DFT results

Compound, Space group, Case, Functional, Remark, Result
Ruddlesden-Popper Sr3Mn2O7, -, "neutral Mn vacancy, 48-atom supercell", CAM-B3LYP, not the ground state; doubtful, calculated max. energy gap near EF 3.268 eV
MgCd3STe3, R3m, "(11-20) surface, 6.7 Å film", HISS, -, conduction band minimum below the vacuum level 3.43 eV
(110) cubic MgScZnIn surface, "F-43m, no. 216", 12.0 Å thin film, DFT (r2SCAN), -, γ_surf 0.92 J m⁻²
D019 Ni3Al, -, "neutral Al-on-Ni antisite defect, 24-atom supercell", TM, doubtful, total spin magnetic moment of the cell 0.002 μ_B
tetragonal ordered Mg0.5Zn0.5Sc, "P4/mmm, no. 123", "neutral Mg vacancy, 32-atom host supercell, chemical potentials taken from the elemental phases", DFT (LDA), doubtful: it includes the strain energy of another functional's geometry, E_form 1.84 eV
tetragonal Ca8BiSb5, "I-4, no. 82", "neutral Ca interstitial, 28-atom supercell", DFT-PBEsol, -, electronic DOS in a window of about ±0.4 eV centered on the Fermi energy 0.424 states/eV per atom
Ba2TaN3, C2/c, -, DFT (r2SCAN), -, calculated energy band gap 2.38 eV
(100) tetragonal TiNb2Ga2 surface, "P4/mbm, no. 127", 13.6 Å thin film, r²SCAN+SOC, -, work function 3.90 eV
(11-20) rhombohedral K3LaBr6 surface, "R-3, no. 148", 8.2 Å thin film, PET-OMat-S (machine-learned potential), -, γ_surf 0.13 J m⁻²
BaTaO3, Pm-3m, -, SevenNet-0 (machine-learned potential), -, volume per atom 14.2 Å^3/atom
(100) high-temperature La2WO6 surface, -, 11.0 Å thin film, hybrid DFT (HSE06), -, γ_surf 0.92 J m⁻²
NiCuTe, -, "(001) surface slab, thickness ≈ 12 Å, indices referred to the ordered cell, Ag substituted for the outermost Cu", MS-PBEl, -, work function 4.05 eV
hexagonal Sr3BSbO3, "P63/mmc, no. 194", -, sX-LDA, -, calculated max. energy gap near EF 2.504 eV; calculated gap between the highest occupied and lowest unoccupied levels 2.504 eV
tetragonal V2MoGe2, "P4/mbm, no. 127", -, DFT-PBEsol, -, second-order elastic constant C33 247.6 GPa; second-order elastic constant C44 120.7 GPa; VRH Poisson's ratio 0.297; longitudinal sound speed in the polycrystalline material 6.270 km s⁻¹; polycrystalline transverse sound velocity 3.369 km s⁻¹; Debye temperature (elastic) 463.5 K
Ca4Bi4O8IBr3, Cm, -, r²SCAN50, -, calculated energy band gap 6.78 eV
CrFeIr2, Pmm2, "neutral Ir-on-Cr antisite, 32-atom cell", DFT (r2SCAN), "doubtful: the cells may be in different spin or electronic states, so their differences needn't come from the stated change", electronic DOS in a window of about ±0.4 eV centered on the Fermi energy 0.715 states/eV per atom